Calculated properties

With DD-PBE0 on HSE06 geometries, we obtain for Tc on the Ga site in zinc-blende gallium phosphide (charge -1, spin 1/2, about C3v symmetry, nucleus: Ga with 4 P at 2.34 to 2.36 Å, 3.79 Å from the atom with the most spin, mean of 3 alike) a net spin on the atom (in its Voronoi cell) of 0.006 electrons.
With r²SCAN+rVV10, we obtain for the reaction Pb(NH3)2* + 2 F* → Pb vacancy + PbF2(NH3)2(g) at a top Pb atom (originally bonded to 7 F) on β-PbF2(111) (1.35 nm² cell) (remark: not checked against measurements; a state may be metastable; the vacancy's form may be peculiar to r2SCAN+rVV10) a desorption energy of the etch product of 2.10 eV.
Calculations on a Ga atom (neighbours O at 1.89, 1.90 and 1.93 Å; nearest metal Ga at 2.99 Å; 2.29 Å from the defect) with the most spin in its sphere at an O vacancy holding one H (charge 0; as H on metal; the missing O was bonded to 4 Ga; nearest metals Ga at 1.7 Å, Ga at 2.2 Å, Ga at 2.2 Å, Ga at 2.3 Å and Ga at 3.4 Å) in Ga2O3 (amorphous) with LAK on r²SCAN geometries (remark: not checked against measurements; a learned potential made the glass; the isotropic part lacks core polarization; this form is never the stable one in HSE06) yield an isotropic ⁶⁹Ga hyperfine coupling of 5198 MHz, a principal ⁶⁹Ga hyperfine value (smallest in size) of 5120 MHz, a principal ⁶⁹Ga hyperfine value (middle in size) of 5123 MHz and a principal ⁶⁹Ga hyperfine value (largest in size) of 5350 MHz.
With rev-vdW-DF2, we obtain for Bi 4-mer on Si(111) with a complete CH3 termination of one CH3 on every top Si atom (most favorable adsorption geometry found, cluster unreacted with the surface) (remark: the same calculation in r2SCAN+rVV10 missed its lab check) a binding energy per atom against isolated adatoms (positive if bound) of 2.18 eV, an energy to detach one atom as an isolated adatom of 3.63 eV, a binding energy per atom against free atoms (positive if bound) of 2.34 eV and an energy to split into adsorbed clusters of 2 and 2 atoms of 2.96 eV.